First-principles data

ordered GeCd0.5Zn0.5O2 (space group Cm)
functional: MACE-MPA-0 (machine-learned potential)
lowest optical phonon at the zone centre (negative if imaginary): 46.59 cm⁻¹